First-principles data

When ZrMoN2 in P-3m1 is calculated with DFT (PBEsol), the formation enthalpy is -1.03 eV/atom.

We ran r2SCAN meta-GGA on C₄GeSi₄Sn in P3m1, No. 156 and found that its DOS near EF (about ±0.2 eV) is 0.088 states/eV per atom.